Simulation summary

Mg3N2 (space group R-3c), (11-20) surface, 8.1 Å film / r2SCAN+D3(BJ) / ionisation energy 2.91 eV
hexagonal NaBC (space group P63/mmc), (11-20) surface, 7.0 Å film / HSE06 / ionisation energy 3.22 eV